r2SCAN meta-GGA gives Sr2PtNpO6 (C2/m) a hole mass 2° off the c-axis of 1.4 m0, an effective mass of holes in the b direction of 2.2 m0 and a hole effective mass m_h* at 2° from the (100) normal of 24 m0.
r²SCAN+rVV10 gives Na2HgZrSe4 (P2/m) an effective mass of holes in the b direction of 0.23 m0, a m*_h,a of 0.72 m0 and a hole effective mass m_h* normal to the (001) plane of 22 m0.